Calculated properties

[rev-vdW-DF2] solid Ga2(C12H18N2O2)(Me)4 (C12H18N2O2 has SMILES CC([O-])=CC(C)=NCCN=C(C)C=C(C)[O-]), molecular crystal, space group P-1, 1 formula unit per primitive cell, hypothetical packing copied from the Al analogue (remark: this method missed its lab check on differences between like compounds; probably too high, as the crystal has no thermal expansion or disorder): ΔS_sub(298 K, 1 bar) = 267 J/(mol K)
[LAK on r2SCAN geometries] amorphous 1:3:2 indium-gallium-zinc oxide, O atom (bonded to 3 Ga and 1 Zn; 3.11 Å from the defect) at an O vacancy holding one H (charge -1; as H on metal; the missing O was bonded to 2 Ga and 1 Zn; nearest metals Zn at 1.9 Å, Ga at 2.0 Å, Ga at 2.7 Å, Ga at 3.2 Å and In at 3.4 Å) (remark: such values missed their lab check; a learned potential made the glass; metals trap two of the electrons, and in HSE06 such forms are almost never as stable as charge +1): electric quadrupole coupling constant C_Q of the O-17 nucleus = -0.62 MHz
[PBE0-D3(BJ)//ωB97X-D3(BJ)] gas-phase DI channel e⁻ + RuI2 → 2e⁻ + RuI⁺ + I (remark: not checked against measurements; includes a large, rough spin-orbit shift): thermochemical threshold at 0 K = 10.58 eV
[r2SCAN+rVV10//rev-vdW-DF2] the reaction Ru(dmbd)(CO)3* → Ru(CH3C(CH)C(CH2)CH3)(CO)3* + H* on Ru(0001) precovered with 7.5 NH per nm², 1.59 nm² cell, dmbd: 2,3-dimethylbutadiene (remark: the same calculation in rev-vdW-DF2 missed its lab check on clean surfaces' barriers; it binds differently on the clean surface): ETS(covered) − ETS(clean), both relative to the gas phase = 1.76 eV
[CCSD(T)//ωB97X-D3(BJ)] SiH3⁻ formation via In atom loss upon electron attachment to gas-phase In(SiH3) (remark: not checked against measurements): thermochemical threshold at 0 K = 0.65 eV
[r²SCAN] a-InZnO (In:Zn = 2:1), O atom (bonded to 3 In; 3.34 Å from the defect) at an O vacancy (charge 0; the missing O was bonded to 3 In; nearest metals In at 1.7 Å, In at 1.8 Å, In at 2.8 Å, In at 3.3 Å and In at 3.7 Å) (remark: not checked against measurements; a learned potential made the glass; with the core hole its sign may differ): O 1s BE shift (initial state only) vs. mean O BE of the defect-free film = -0.32 eV, initial-state chemical shift of the O 1s XPS binding energy from the same atom's defect-free value = 0.10 eV
[r²SCAN] a-GaZnO (Ga:Zn = 1:1), Ga atom (bonded to 4 O; 3.11 Å from the defect) at interstitial H (charge -1; as H on metal; nearest metals Zn at 1.6 Å, Ga at 2.6 Å, Zn at 2.6 Å, Zn at 3.0 Å and Ga at 3.1 Å) (remark: not checked against measurements; a learned potential made the glass; usually not the lowest form at this charge; without the cell's charged background, about 0.2 eV higher per unit of positive charge; with the core hole its sign may differ): Ga 1s BE shift (initial state only) vs. mean Ga BE of the defect-free film = -0.10 eV, initial-state chemical shift of the Ga 1s XPS binding energy from the same atom's defect-free value = 0.11 eV
[PBEsol + Boltzmann transport] Rh2P (Fm-3m) (remark: the same calculation in r2SCAN missed its lab check): carrier mean free path of the electrons at 295 K, as the ρλ product over the electron-phonon resistivity = 25.0 nm, λe (current-weighted, T = 295 K) = 25.5 nm
[r2SCAN on HSE06 geometries] 4H-SiC (P63mc), O on C's site next to interstitial F, 4H polytype, charge 0, spin 1/2, on the quasi-cubic site of C, about Cs symmetry, nucleus: C with 4 Si at 1.87 to 1.89 Å, 4.46 Å from the atom with the most spin, mean of 2 alike: Voronoi spin population of the atom = 0.014 electrons
[ωB97M-V//ωB97X-D3(BJ)] gaseous Hf(NMe2)4, name: tetrakis(dimethylamido)hafnium (TDMAH) (remark: the ion is at best metastable): Hf 5d component of the MO hosting the attached electron after geometry relaxation of the anion = 48 %, Hf 6s component of the MO hosting the attached electron after geometry relaxation of the anion = 23 %, N 2p component of the MO hosting the attached electron after geometry relaxation of the anion = 4 %, excess-electron MO fraction outside the free atoms' occupied AO shells (optimized anion) = 15 %, √⟨r²⟩ of the excess-electron orbital at the anion's equilibrium structure = 2.3 Å
[DD-RSH-CAM] beta-Si3N4, iron substituting for silicon (remark: less sure for a partly filled d or f shell; this method missed its lab check): acceptor level (−/0) above Ev = 1.37 eV, acceptor level (−/0) below Ec = 5.51 eV, double acceptor level (2−/−) above Ev = 4.66 eV, double acceptor level (2−/−) below Ec = 2.23 eV
[RPBE//rev-vdW-DF2] Ir(211): cyclo[CCH2CH2CHCH(O)CH2CH2CH]* → cyclo[CCCH2CH2CH(O)CHCH2CH2]* + H* (remark: not checked against measurements): energy change of the surface reaction, each species adsorbed on its own = -0.41 eV
[r2SCAN+rVV10//rev-vdW-DF2] loss of one H atom from adsorbed SiHF2 to the surface, forming SiF2* and H*, on Si-terminated WSi2(112) in the tetragonal phase (remark: the same calculation in rev-vdW-DF2 missed its lab check): forward activation barrier from the adsorbed reactant = 0.70 eV
[LAK] Ru2Al3 (I4/mmm), r2SCAN structure: vF (Fermi-surface average) = 6.73 ×10⁵ m/s
[RPBE] C diffusion along the Σ5(310)[001] symmetric tilt GB in bcc Mo (remark: the same calculation in r2SCAN missed its lab check): energy change on segregation from the lowest-energy site in bulk Mo (negative if energetically favourable) = -2.08 eV
[RPBE on rescaled r2SCAN geometries] AlIr (Pm-3m), freestanding 0.75-nm-thick (100)-oriented thin film, 5 atomic planes, top and bottom surfaces terminated by aluminum (remark: not checked against measurements): energy ΔE above the bulk crystal at T = 0 K with Al metal as the reservoir for atoms in excess of stoichiometry = 0.334 eV atom⁻¹, surface energy per nominal area at 0 K (excess atoms referenced to Al metal) = 1.46 J/m²